Within DFT-r2SCAN, Hf3Si2N (P-3m1) (remark: doubtful: it relaxed to a cell whose proportions differ from the given one's by over 8%) is found to have a heat of formation of -0.81 eV/atom.